First-principles data

We ran hybrid DFT (HSE06) on F replacing O paired with Sc replacing Hf in HfO2 (space group Pca2_1, orthorhombic) (charge +1, spin 1/2, on the O site with 3 Hf at a mean 2.10 Å, about C1 symmetry, nucleus: F with 1 Sc at 2.15 Å, 2 Hf at 2.24 to 2.26 Å and 1 O at 2.47 Å, part of the defect, 2.96 Å from the atom with the most spin) (remark: a lower, rearranged state exists; the electron may be partly the host's own) and found that its integrated spin magnetization in the atom's Voronoi volume is -0.001 electrons.
We ran hybrid DFT (HSE06) on S replacing C in 4H-SiC (space group P6_3mc, hexagonal) (4H polytype, charge +1, spin 1/2, on the hexagonal site of C, about Cs symmetry, nucleus: Si with 4 C at 1.88 to 1.89 Å, 2.71 Å from the atom with the most spin, mean of 2 alike) and found that its integrated spin magnetization in the atom's Voronoi volume is 0.054 electrons, its atomic s spin population ρ_s (PAW sphere) is 0.002 electrons, its atomic p spin population ρ_p (PAW sphere) is 0.004 electrons and its integrated d spin density inside the atomic PAW sphere is 0.011 electrons.